transition-state theory on r2SCAN+rVV10 run on amorphous TiO2 with 4.1 OH per nm², reaction [C4H9S]* + MoO2Cl2 → Cl* + [C4H9S]MoO2Cl at a full inhibitor layer of butanethiol (bound by BuSH + OH* → C4H9S* + H2O; 2.7 per nm²), less one molecule per cell,, 1.46 nm² cell, gas at 10 Pa (remark: not checked against measurements; no saddle was found; one patch of a glass that a learned potential made; the adsorbed product is only the whole precursor, with a bridging ligand; the products lie above the transition state; with estimated vibrations) finished: log10(net TOF / s⁻¹) at 250 °C, without competing reactions = 4.2, log10(net TOF / s⁻¹) at 400 °C, without competing reactions = 4.2, log10(net TOF / s⁻¹) at 550 °C, without competing reactions = 4.1
transition-state theory on r2SCAN+rVV10 run on a-SiO2 slab with 4.1 surface OH per nm², reaction O-H* + HfCl4 → O-HfCl3* + HCl at a full inhibitor layer of 2,2,6,6-tetramethyl-3,5-heptanedione (enol) (bound by Hthd + OH* → C11H19O2* + H2O; 1.4 per nm²), less one molecule per cell,, 1.45 nm² cell, gas at 10 Pa (remark: not checked against measurements; one patch of a glass that a learned potential made; the slab has a lower form; with estimated vibrations) finished: log10(net TOF / s⁻¹) at 150 °C, without competing reactions = 4.2, log10(net TOF / s⁻¹) at 250 °C, without competing reactions = 4.1, log10(net TOF / s⁻¹) at 350 °C, without competing reactions = 4.1
transition-state theory on rev-vdW-DF2//r2SCAN+rVV10 run on a-Si3N4 with 4.3 NH2/nm² and 4.3 NH/nm², reaction [C2H3O2]* + Ru(dmbd)(CO)3 → [C2H3O2]Ru(dmbd)(CO)2* + CO (Ru(dmbd)(CO)3 = tricarbonyl(2,3-dimethylbutadiene)ruthenium) at a full inhibitor layer of acetic acid (bound by AcOH + NH2* → C2H3O2* + NH3; 4.3 per nm²), less one molecule per cell,, 1.16 nm² cell, gas at 10 Pa (remark: not checked against measurements; an unconfirmed saddle; its edge-sharing tetrahedra may be unusually reactive; one patch of a glass that a learned potential made; the slab has a lower form; with estimated vibrations) finished: log10(net TOF / s⁻¹) at 150 °C, without competing reactions = -17.6, log10(net TOF / s⁻¹) at 250 °C, without competing reactions = -14.8, log10(net TOF / s⁻¹) at 350 °C, without competing reactions = -12.9
transition-state theory on optB88-vdW//r2SCAN+rVV10 run on Cu2O(100) with 5.6×10¹⁴ cm⁻² bridging OH (copper native oxide model), reaction O-[C6H11]* + Hf(NMe2)4 → O-Hf(NMe2)3* + [C6H11]NMe2 (Hf(NMe2)4 = tetrakis(dimethylamido)hafnium) at a full inhibitor layer of 3-hexyne (bound by hexyne + H* → C6H11*; 2.8 per nm²), less one molecule per cell,, 1.43 nm² cell, gas at 10 Pa (remark: not checked against measurements; an unconfirmed saddle; other bonds change too; the separated products may be too high; with estimated vibrations) finished: log10(net TOF / s⁻¹) at 150 °C, without competing reactions = -15.1, log10(net TOF / s⁻¹) at 250 °C, without competing reactions = -13.5, log10(net TOF / s⁻¹) at 350 °C, without competing reactions = -12.3
transition-state theory on r2SCAN+rVV10 run on a-HfO2 slab with 6.7 surface OH per nm², reaction MoCl5 → MoCl4* + Cl* at a full inhibitor layer of butylphosphonic acid (bound by BuPO3H2 + OH* → PC4H10O3* + H2O; 3.3 per nm²), 1.19 nm² cell, gas at 10 Pa (remark: not checked against measurements; an unconfirmed saddle; one patch of a glass that a learned potential made; the product can fall back, so it assumes a further step that takes 1 s; with estimated vibrations) finished: log10(net TOF / s⁻¹) at 250 °C, without competing reactions = -11.6, log10(net TOF / s⁻¹) at 400 °C, without competing reactions = -12.1, log10(net TOF / s⁻¹) at 550 °C, without competing reactions = -12.4
transition-state theory on r2SCAN+rVV10 run on pristine W(110), reaction MoCl5 → MoCl4* + Cl* at a full inhibitor layer of bis(dimethylamino)dimethylsilane (bound by SiMe2(NMe2)2 → SiC4H12N* + C2H6N*; 1.3 per nm²), 1.48 nm² cell, gas at 10 Pa (remark: not checked against measurements; an unconfirmed saddle; the adsorbed precursor is ionized, so this holds only at about one per cell; the inhibitors move aside, over an unknown barrier; with estimated vibrations) finished: log10(net TOF / s⁻¹) at 250 °C, without competing reactions = 4.1, log10(net TOF / s⁻¹) at 400 °C, without competing reactions = 4.1, log10(net TOF / s⁻¹) at 550 °C, without competing reactions = 4.0
transition-state theory on optB88-vdW//r2SCAN+rVV10 run on pristine Ru(0001), reaction Ru(tmm)(CO)3 → C7H5O3Ru* + H* (by C-H scission; Ru(tmm)(CO)3 = tricarbonyl(trimethylenemethane)ruthenium) at a full inhibitor layer of N,N-dimethylaniline (bound by PhNMe2 → C8H10N* + ½ H2; 1.9 per nm²), 1.57 nm² cell, gas at 10 Pa (remark: not checked against measurements; assumes that the H is carried off; the inhibitors move aside, over an unknown barrier; with estimated vibrations) finished: log10(net TOF / s⁻¹) at 150 °C, without competing reactions = -14.9, log10(net TOF / s⁻¹) at 250 °C, without competing reactions = -12.3, log10(net TOF / s⁻¹) at 350 °C, without competing reactions = -10.5
transition-state theory on rev-vdW-DF2//r2SCAN+rVV10 run on pristine Cu(110), reaction SiMe3(NMe2) → C5H14NSi* + H* (by C-H scission; SiMe3(NMe2) = (dimethylamino)trimethylsilane), 1.08 nm² cell, gas at 10 Pa (remark: this method missed its lab check on sticking probabilities; assumes that the H is carried off) finished: log10(net TOF / s⁻¹) at 150 °C, without competing reactions = -2.5, log10(net TOF / s⁻¹) at 250 °C, without competing reactions = -2.4, log10(net TOF / s⁻¹) at 350 °C, without competing reactions = -2.3, log10(net TOF / s⁻¹) at 450 °C, without competing reactions = -2.2
transition-state theory on optB88-vdW//r2SCAN+rVV10 run on pristine Mo(110), reaction MoO2Cl2 → MoOCl2* + O* at a full inhibitor layer of ethanol (bound by EtOH → C2H5O* + ½ H2; 5.9 per nm²), 1.54 nm² cell, gas at 10 Pa (remark: not checked against measurements; from a constrained structure, not a true saddle; the adsorbed precursor is ionized, so this holds only at about one per cell; the inhibitors move aside, over an unknown barrier; the rate leaves out the wait in a deeper state, so may be far too fast; the top may be a constrained point on the way into the layer; with estimated vibrations) finished: log10(net TOF / s⁻¹) at 250 °C, without competing reactions = 4.2, log10(net TOF / s⁻¹) at 400 °C, without competing reactions = 4.1, log10(net TOF / s⁻¹) at 550 °C, without competing reactions = 3.7
transition-state theory on HSE06-D3(BJ)//r2SCAN+rVV10 run on a-Al2O3 slab with 7.2 surface OH per nm², reaction [C6H4N3]* + Mo(CO)6 → [C6H4N3]Mo(CO)5* + CO at a full inhibitor layer of benzotriazole (bound by benzotriazole + OH* → C6H4N3* + H2O; 3.6 per nm²), 1.11 nm² cell, gas at 10 Pa (remark: not checked against measurements; one patch of a glass that a learned potential made; the slab has a lower form; with estimated vibrations) finished: log10(net TOF / s⁻¹) at 150 °C, without competing reactions = -16.0, log10(net TOF / s⁻¹) at 250 °C, without competing reactions = -13.0, log10(net TOF / s⁻¹) at 350 °C, without competing reactions = -10.9
transition-state theory on optB88-vdW//r2SCAN+rVV10 run on TiN(100) (clean surface), reaction [C2H3O2]* + Mo(PhEt)2 → [C2H3O2]Mo(PhEt)* + PhEt (Mo(PhEt)2 = bis(ethylbenzene)molybdenum) at a full inhibitor layer of acetic acid (bound by AcOH → C2H3O2* + ½ H2; 5.6 per nm²), less one molecule per cell,, 1.78 nm² cell, gas at 10 Pa (remark: not checked against measurements; from a constrained structure, not a true saddle; with estimated vibrations) finished: log10(net TOF / s⁻¹) at 150 °C, without competing reactions = -26.1, log10(net TOF / s⁻¹) at 250 °C, without competing reactions = -21.3, log10(net TOF / s⁻¹) at 350 °C, without competing reactions = -18.1
transition-state theory on optB88-vdW//r2SCAN+rVV10 run on wurtzite CoO(0001) with 5.7 bridging OH per nm² (a model of cobalt's native oxide), reaction H2 → H* + H*, 1.40 nm² cell, gas at 10 Pa (remark: r2SCAN+rVV10 missed its lab check on barriers; the product can fall back, so it assumes a further step that takes 1 s; this method nearly closes the oxide's gap; with estimated vibrations) finished: log10(net TOF / s⁻¹) at 150 °C, without competing reactions = -9.0, log10(net TOF / s⁻¹) at 250 °C, without competing reactions = -9.2, log10(net TOF / s⁻¹) at 350 °C, without competing reactions = -9.4, log10(net TOF / s⁻¹) at 450 °C, without competing reactions = -9.5